Computed values

Compound & Symmetry & Case & Theory & Remark & Result \\
\hline
monoclinic ZrO2 & P21/c & C on O's site, charge -1, spin 1/2, on the O site with 4 Zr at a mean 2.21 Å, about C1 symmetry, nucleus: O with 4 Zr at 2.16 to 2.25 Å, 2.69 Å from the atom with the most spin & HSE06 & this charge is never the stable one & ¹⁷O principal hyperfine coupling constant (smallest in magnitude) -3.94 MHz; ¹⁷O principal hyperfine coupling constant (middle by magnitude) -4.10 MHz; largest-magnitude principal value of the ¹⁷O hyperfine tensor -19.0 MHz; core correction A$_{1c}$ to the ¹⁷O Fermi-contact hyperfine coupling 3.65 MHz \\
clean tungsten (110) surface & - & reaction [C4H3N]H* + MoCl5 → [C4H3N]MoCl4* + HCl at a full inhibitor layer of pyrrole (bound by pyrrole → C4H4N* + ½ H2; 4.7 per nm²), 1.48 nm² cell & r2SCAN+rVV10 & not checked against measurements & reaction energy to the adsorbed products, relative to the separated reactants -1.50 eV \\
amorphous phase of In-Ga-Zn-O with 1:1:2 cation stoichiometry & - & 18 Ga atoms, defect-free, quenched sample 4 & r2SCAN & not checked against measurements; a learned potential made the glass & standard deviation of the initial-state Ga 1s core-level shift across atoms 0.31 eV; minimum minus mean Ga 1s binding energy in the initial-state approximation -0.47 eV; initial-state E$_B$,max − ⟨E$_B$⟩ for the Ga 1s level of these atoms 0.58 eV \\
α-AlF3(01-12) with one added AlF3 unit & - & reaction Al* + 3 F* + 2 Hhfac(g) → AlF(hfac)2(g) + 2 HF(g) at the added Al atom (originally bonded to 5 F), 1.92 nm² cell & rev-vdW-DF2//r2SCAN+rVV10 & r2SCAN+rVV10 missed its lab check on which materials etch & overall energy of reaction per atom etched 2.02 eV \\
amorphous InGaZnO4 (cooled at 3 K/ps) & - & In atom (with a share of the trapped electrons; neighbours O at 2.09, 2.20, 2.37 and 2.59 Å; nearest metal Ga at 2.75 Å; 2.71 Å from the defect) at interstitial H (charge -1; as a hydroxyl; nearest metals Zn at 2.2 Å, In at 2.6 Å, Ga at 2.6 Å, In at 2.7 Å and In at 2.8 Å) & r2SCAN & such values missed their lab check, which had only other elements; a learned potential made the glass; metals trap two of the electrons, and in HSE06 such forms are almost never as stable as charge +1; includes a lasting rearrangement of the glass & C_Q(¹¹⁵In) -420 MHz; EFG tensor asymmetry 0.77 \\
phosphosilicate glass with one P to eight Si (modelled as Si32P4O74) & - & one CO2 molecule & transition-state theory on r2SCAN+rVV10 & not checked against measurements; the glass is a bond-switching model; uncertain by an order of magnitude or more; a real film may be far more permeable; in some cells what the saddle joins is unconfirmed, or the barrier is only a lower bound for its path & lg P at 200 °C (permeability P in mol/(m·s·Pa), dilute permeant, median over 5 cells) -23.4; lg P at 400 °C (permeability P in mol/(m·s·Pa), dilute permeant, median over 5 cells) -21.1; lg P at 900 °C (permeability P in mol/(m·s·Pa), dilute permeant, median over 5 cells) -18.7 \\
c-BAs & - & F$_\text{As}$, charge +1, 1 unpaired electron, F relaxed off the site, no free-carrier scattering, 1e20 defects/cm³ & PBEsol (partly with r2SCAN force constants) + T-matrix and Boltzmann transport & the same calculation in r2SCAN missed its lab check on dopants that give free carriers; leaves out scattering by the defect's spin or reorientation; from a small supercell, whose images affect the defect strongly & average phonon-defect scattering rate at 1.5 THz due to the mass difference only 0.13 ns⁻¹; average phonon-defect scattering rate at 2 THz due to the mass difference only 0.40 ns⁻¹; average phonon-defect scattering rate at 3 THz due to the mass difference only 2.0 ns⁻¹; average phonon-defect scattering rate at 4 THz due to the mass difference only 7.8 ns⁻¹; average phonon-defect scattering rate at 6 THz due to the mass difference only 46 ns⁻¹; average phonon-defect scattering rate at 8 THz due to the mass difference only 51 ns⁻¹ \\
the reaction Co(acac)2(g) + Si2H6(g) → CoSi2(s) + CH3CHCHC(CH3)O(g) + CH3CCH(g) + HCHO(g) + CO(g) + 2 H2(g) + H2O(g) & - & acac: acetylacetonate & r2SCAN+rVV10//rev-vdW-DF2 & this method missed its lab check, putting depositions too far uphill & reaction energy from total electronic energies 2.95 eV; reaction Gibbs energy at 200 °C with all gaseous species at partial pressures of 1 bar -0.81 eV; reaction Gibbs energy at 300 °C with all gaseous species at partial pressures of 1 bar -1.54 eV; reaction Gibbs energy at 400 °C with all gaseous species at partial pressures of 1 bar -2.26 eV \\
gas-phase reaction Si(NMe2)3(NEt2) → SiH(NMe2)3 + EtN=CHMe & - & - & transition-state theory on r2SCAN-D4//PBE0-D3(BJ) & not checked against measurements & log10 of the HPL rate constant k∞ in s⁻¹ at 200 °C -19.4; log10 of the HPL rate constant k∞ in s⁻¹ at 300 °C -13.8; log10 of the HPL rate constant k∞ in s⁻¹ at 400 °C -9.8 \\
monoclinic HfO2 & P21/c & C on O's site next to interstitial H, on the O site with 4 Hf neighbours at a mean 2.20 Å, net spin 1 μB at charge -2 and 0 μB at charge -3 & DD-r2SCAN & one charge is never the lowest (negative U); the pair isn't bound at some charges; the host also self-traps holes; such values missed their lab check & vertical photoluminescence energy for hole capture at charge -3 2.71 eV; vertical photoionisation energy for hole release from charge state -2 4.72 eV \\
aqueous oxidation of the Si-Si bond of SiH2-Si on an edge of a ten-atom cage cut from silicon and capped with H, as on a (100) face (a cluster model of silicon) by peracetic acid & - & 3 further explicit waters, etchant at 1 mol/L, one-step oxidation & B3LYP-D4/C-PCM & this method missed its lab check & Gibbs free energy increase at 25 °C between the two points that define the ωB97M-V barrier 113.2 kJ mol⁻¹ \\
the reaction SiClI3* → SiClI2* + I* on Si-terminated NiSi2(111) & - & - & optB88-vdW//rev-vdW-DF2 & the same calculation in rev-vdW-DF2 missed its lab check & E$_a$ from the adsorbed reactant 0.27 eV; transition-state energy referenced to the vapour-phase reactant -0.58 eV \\
gas-phase reaction MoOCl → MoO + Cl & - & - & ωB97M-V//PBE0-D3(BJ) & - & ΔH_298K of reaction 466.8 kJ mol⁻¹ \\
RuAl & Pm$\bar{3}$m & bound Cl–vacancy pair, with the vacancy on the Ru site,, Cl next to 8 Al and 3 Ru & PBEsol on rescaled r2SCAN geometries & not checked against measurements & binding energy of interstitial chlorine to the vacancy excluding ZPE (positive for attraction) 3.54 eV; Cl–vacancy binding energy (relative to interstitial Cl, positive for attraction, with r2SCAN ZPE correction) 3.59 eV \\
antipolar orthorhombic (Pbca) HfO$_2$ doped with 6.25 cat.% B, charge-compensated by oxygen vacancies on 1.56% of the O sites & - & stress-free, one quasi-random Hf30B2O63 cell & PBEsol & not checked against measurements & energy relative to the polar o-phase (Pca2_1) -0.4 meV per formula unit \\
1T-HfS2 & P-3m1 & Mg on Hf's site, with the pure elements as reservoirs & HSE06 & a hybrid suits this metal reservoir poorly; not checked against measurements & defect formation enthalpy with the Fermi energy at midgap 3.48 eV; most stable charge state with the Fermi level at midgap -2 e; formation energy at the VBM for charge state 0 4.29 eV; formation energy at the VBM for charge state -2 5.31 eV \\
a single Ru adatom at an A step (with a square microfacet) of Ni(111) & - & - & RPBE & the same calculation in r2SCAN+rVV10 missed its lab check on metal adatoms & adatom binding energy at the foot of the step, relative to the free atom (negative if bound) -4.932 eV \\
NbF$_5$ & C2/m & - & rev-vdW-DF2 & has imaginary modes & highest phonon wavenumber, LO-TO splitting not included 736 cm^-1; phonon zero-point energy 0.054 eV atom⁻¹; S$_{vib}$ at 298 K per mole of formula units 164.9 J/(mol K) \\
the transition state of the gas-phase silylation RuCl2(CO)3 + SiH4 → Ru(SiH3)Cl(CO)3 + HCl & - & singlet path & ωB97X-D3(BJ) & - & incipient H–Cl bond distance 1.60 Å; Mayer bond index for the forming H-Cl bond 0.41 \\
gaseous Nb(vinyl)Cl4 & - & - & PBE0-D3(BJ) & - & total dipole moment 1.68 D; HOMO energy level -8.33 eV; calculated frontier orbital energy gap 4.52 eV; ZPVE 123.2 kJ mol⁻¹; absolute entropy at 298 K (standard state) 439 J/(mol K); harmonic frequency of the mode with the highest IR intensity 399 cm^-1 \\
Nb & - & Cu$_\text{Nb}$–Vac$_\text{Nb}$ pair, in the lowest form on its migration path & RPBE & the same calculation in PBEsol missed its lab check & trace of the relaxation volume tensor -13.5 Å^3 \\
Si(100)-(2×1), with one H on each dimer atom & - & one impact of a neutral 25 eV Ar atom, incident along the normal, on a line that passes 0.35 Å from H 1.4 Å above the top and 0.28 Å from Si at the top, slab at 0 K, depths below the host's highest atom, negative above it & r2SCAN molecular dynamics & one trajectory, not a mean & nearest-neighbor distance of the projectile at t = 1.2 fs 2.94 Å; nearest-neighbor distance of the projectile at t = 7.1 fs 2.32 Å; nearest-neighbor distance of the projectile at t = 13.1 fs 1.79 Å; nearest-neighbor distance of the projectile at t = 19.6 fs 1.74 Å; nearest-neighbor distance of the projectile at t = 26 fs 1.90 Å; nearest-neighbor distance of the projectile at t = 33.2 fs 1.61 Å \\
parallel bilayer BN on the sliding pathway with initial state Ab Bc and final state Ab Ca & - & sites lettered from the bottom, anions in capitals & LDA & the same calculation in r2SCAN+rVV10 missed its lab check & Frenkel–Kontorova soliton width for a shear wall 6.52 nm \\
cubic Y$_2$O$_3$ & - & Cl$_\text{i}$ & HSE06 & a lower state may be missing; the guest may have taken a host atom's site; a further charge may be stable; this method missed its lab check & maximum stable charge state 1 e; q$_{min}$ (lowest stable charge state) -1 e \\